Computed values

| Formula | Space group | Functional | Frequency of the lowest Γ-point optical mode (negative values denote imaginary frequencies) [cm-1] |
|---|---|---|---|
| montroydite (HgO) | Pnma | rVV10 | 36.18 |
| ZrTaSi2 | P21/m | PET-OMat-S (machine-learned potential) | 111.5 |